Computed values

C_Si at the Σ5 (210)[001] STGB in diamond-cubic Si, charge 0e, solute coverage 1/0.99 nm⁻² by DD-PBE0 (remark: not checked against measurements) -> segregation energy from a substitutional site in bulk Si (negative if bound) (most stable site) -0.42 eV